Calculations on a Zr atom occupying a Hf lattice site in HfTi4C2N3 in I4mm (1 of 5 replaced) with optPBE-vdW (remark: doubtful: it includes the strain energy of another functional's geometry) yield an energy of substitution of 0.25 eV.

Calculations on Cd3Pb5Sn2Se4Te6 in C2 with HSE yield a theoretical E_gap of 0.51 eV.

Calculations on a neutral Rb antisite on the K site in RbKCa2Sb2 in P4mm (pure-element reservoirs, 24-atom supercell) with GGA-PBEsol yield a formation enthalpy of -0.04 eV.

With BEEF-vdW, we obtain for Mo3WRh8 in Cm an electronic density of states near the Fermi level (within about 0.4 eV) of 0.795 states/eV per atom.

Calculations on Hf2Zr2C3 in P-1 with HSE yield an electronic density of states near the Fermi level (within about 0.2 eV) of 0.270 states/eV per atom.

Calculations on a Hf atom occupying an Ag lattice site in chalcopyrite AgAlS2 (1 of 8 replaced) with r²SCAN yield a lattice parameter along the a axis of 5.740 Å, a cell length c of 10.35 Å, a mean dopant-site bond length (CN = 4) of 2.535 Å and a relative change in volume per atom of 0.388 %.

With r²SCAN, we obtain for Cu2AgNi3O6 in C2/m a calculated density of 6.598 g/cm3, an average nearest-neighbor distance of 1.878 Å, a lattice parameter along the a axis of 5.064 Å, a unit cell dimension b of 8.705 Å, a cell length c of 6.000 Å and a conventional unit cell angle β of 105.2 deg.

Calculations on the (11-20) surface of AuAg in P-6m2 (7.1 Å film) with GGA-PBEsol yield an E_surf of 1.22 J m-2.

With r²SCAN, we obtain for Sc6Au5Ag in Cmmm a lattice parameter along the a axis of 4.781 Å, a unit cell dimension b of 14.48 Å, a cell length c of 6.748 Å, a calculated density of 9.683 g/cm3, an average nearest-neighbor distance of 2.859 Å and a min. internuclear distance of 2.813 Å.

With HSE, we obtain for a Pb atom occupying a Ga lattice site (11-fold site) in Ti2RhGa3 in P63/mmc (1 of 18 replaced) an electronic density of states near the Fermi level (within about 0.4 eV) of 0.423 states/eV per atom.

With HSE, we obtain for Mn2IrPtSn2 in P-4m2 (remark: doubtful) a mixing enthalpy with respect to F-43m MnPtSn and F-43m MnIrSn of -2.515 meV per atom.

Calculations on an Ag atom occupying an Au lattice site in BaMgAu2Ga in I-4m2 (1 of 10 replaced) with HSE yield an electronic density of states near the Fermi level (within about 0.4 eV) of 0.448 states/eV per atom.

With GGA-PBEsol, we obtain for an Al atom occupying a Si lattice site in Mo6GaSi in Pm-3 (1 of 4 replaced) an electronic density of states near the Fermi level (within about 0.4 eV) of 0.464 states/eV per atom.

With PET-OMAD-S (machine-learned potential), we obtain for a Nb atom occupying a Ti lattice site (site 1 of 3) in Ti3Ta4VC4 in P3m1 (1 of 12 replaced) an energy of substitution of 0.23 eV.

With MS-B86bl, we obtain for a Ga atom occupying a Cd lattice site in MgCdZn4S6 in R3 (1 of 4 replaced) (remark: doubtful: the moment doesn't fit the electron count, so bands are partly filled on this k-mesh) a net spin magnetic moment per cell of 0.750 μB and a largest local magnetic moment (spin contribution) of 0.247 μB.

With r²SCAN+rVV10, we obtain for TiNi2CuAl2 in Amm2 an electronic density of states near the Fermi level (within about 0.4 eV) of 0.667 states/eV per atom.

Calculations on MgZnSi2P4 in I-4 with r²SCAN yield a lattice parameter along the a axis of 5.528 Å and a cell length c of 10.42 Å.

With GGA-PBEsol, we obtain for a neutral Au antisite on the La site (17-fold site) in La3Au8In3 in P-1 (simulation box of 28 atoms) an electronic density of states near the Fermi level (within about 0.4 eV) of 0.483 states/eV per atom.

With SevenNet-0 (machine-learned potential), we obtain for NbTi2TeSe5 in Cm (remark: doubtful: it includes the strain energy of another functional's geometry) an enthalpy of formation of -0.98 eV atom⁻¹.

Calculations on a Si atom occupying a N lattice site (next to 2 C) in FeC6N6H8O2 in C2/m (1 of 12 replaced) with r²SCAN+rVV10 yield a mean dopant-site bond length (CN = 2) of 1.848 Å and a relative change in volume per atom of 10.08 %.

With PET-OMat-S (machine-learned potential), we obtain for Ni substituting for Zn (site 3 of 3) in Y2Au3Zn4Al in P-4m2 (1 in 16) an energy of substitution of -0.02 eV.

With r²SCAN+D3(BJ), we obtain for a neutral S vacancy (site 2 of 6) in Ti2Sn3S6Se4 in P3m1 (45-atom cell) (remark: doubtful: the moment doesn't fit the electron count, so bands are partly filled on this k-mesh) a theoretical electronic gap between occupied and empty levels of 0.000 eV.

Calculations on neutral B in an interstitial position in Hf2AgCu in P4mm (pure-element reservoirs, 32-atom supercell) with r²SCAN+SOC (remark: doubtful: it includes the strain energy of another functional's geometry) yield a formation enthalpy of 0.49 eV.

Calculations on a (100) slab of GaAl4N5 in I-4 (slab thickness = 3.5 Å) with DFT-LDA yield a VBM depth below vacuum of 5.74 eV.